Calculated properties

According to ωB97M-V//r2SCAN+rVV10, the reaction [C6H5N]H* + HfCl4 → [C6H5N]HfCl3* + HCl at a full inhibitor layer of aniline (bound by aniline + NH2* → C6H6N* + NH3; 3.8 per nm²), less one molecule per cell, on aminated (001) surface of monoclinic HfO2 with bridging NH2 and OH densities of 3.8 and 3.8 nm⁻², respectively (1.06 nm² supercell) (remark: not checked against measurements; the slab has a lower form) has a reaction energy from the separated reactants to the separated products of -0.77 eV.